Simulation summary

LAK on r²SCAN geometries gives an In atom (bonded to 5 O at 2.05 to 2.41 Å) in a-InGaZnO4 cooled at a rate of 270 × 10¹² K/s (defect-free quenched configuration #8) (remark: such values missed their lab check, which had only other elements; a learned potential made the glass) a quadrupole coupling constant C_Q of ¹¹⁵In of -229 MHz.
r2SCAN gives an In atom (bonded to 6 O at 2.13 to 2.38 Å) in amorphous In-Ga oxide (In:Ga = 3:1) (defect-free, quenched sample 1) (remark: such values missed their lab check, which had only other elements; a learned potential made the glass) a quadrupole coupling constant C_Q of ¹¹⁵In of -227 MHz and a quadrupole asymmetry parameter η of 0.49.
HSE06 on r²SCAN geometries predicts that an In atom (bonded to 5 O at 2.11 to 2.27 Å) in a-InGaZnO (In:Ga:Zn = 2:1:1) (defect-free quenched configuration #5) (remark: such values missed their lab check, which had only other elements; a learned potential made the glass) has a quadrupole coupling constant C_Q of ¹¹⁵In of 246 MHz.
r2SCAN predicts that an In atom (with a share of the trapped electrons; neighbours O at 2.10, 2.11, 2.21 and 2.32 Å; nearest metal In at 2.96 Å; 1.51 Å from the defect) at an O vacancy (charge 0; the missing O was bonded to 3 In; nearest metals In at 1.5 Å, In at 2.0 Å, In at 2.3 Å, In at 3.4 Å and In at 3.6 Å) in a-In2O3 (remark: such values missed their lab check, which had only other elements; a learned potential made the glass; it may ionize in a larger cell) has a quadrupole coupling constant C_Q of ¹¹⁵In of 158 MHz and a quadrupole asymmetry parameter η of 0.24.
r2SCAN predicts that an In atom (bonded to 5 O; to 6 O without the defect; 3.85 Å from the defect) at an O vacancy holding one H (charge -1; as H on metal; the missing O was bonded to 1 In, 1 Ga and 2 Zn; nearest metals Zn at 1.9 Å, Zn at 1.9 Å, In at 2.5 Å, Ga at 2.9 Å and In at 3.4 Å) in a-InGaZnO (In:Ga:Zn = 1:1:2) (remark: such values missed their lab check, which had only other elements; a learned potential made the glass; it may ionize in a larger cell; metals trap two of the electrons, and in HSE06 such forms are almost never as stable as charge +1; includes a lasting rearrangement of the glass) has a quadrupole coupling constant C_Q of ¹¹⁵In of -236 MHz and a quadrupole asymmetry parameter η of 0.50.
HSE06 on r²SCAN geometries gives an In atom (bonded to 6 O; to 5 O without the defect; 2.70 Å from the defect) at interstitial H (charge +1; as a hydroxyl; nearest metals In at 2.7 Å, Ga at 2.7 Å, In at 2.7 Å, Ga at 2.8 Å and In at 2.9 Å) in non-crystalline In-Ga oxide of metal composition In:Ga = 1:1 (remark: such values missed their lab check, which had only other elements; a learned potential made the glass; includes a lasting rearrangement of the glass) a quadrupole coupling constant C_Q of ¹¹⁵In of -176 MHz.
r2SCAN predicts that an In atom (bonded to 5 O; 3.87 Å from the defect) at an O vacancy holding two H (charge 0; as two H on metals; the missing O was bonded to 2 In and 1 Zn; nearest metals In at 2.1 Å, In at 2.1 Å, Zn at 2.2 Å, In at 3.2 Å and Zn at 3.2 Å) in amorphous In-Ga-Zn oxide (In:Ga:Zn = 5:1:3) (remark: such values missed their lab check, which had only other elements; a learned potential made the glass) has a quadrupole coupling constant C_Q of ¹¹⁵In of 180 MHz and a quadrupole asymmetry parameter η of 0.31.
LAK on r²SCAN geometries predicts that an In atom (bonded to 5 O; 3.76 Å from the defect) at interstitial H (charge -1; as a hydroxyl; nearest metals In at 2.7 Å, In at 2.7 Å, In at 2.9 Å, In at 3.0 Å and Ga at 3.0 Å) in a-InGaZnO (In:Ga:Zn = 3:1:1) (remark: such values missed their lab check, which had only other elements; a learned potential made the glass; metals trap two of the electrons, and in HSE06 such forms are almost never as stable as charge +1) has a quadrupole coupling constant C_Q of ¹¹⁵In of -79 MHz.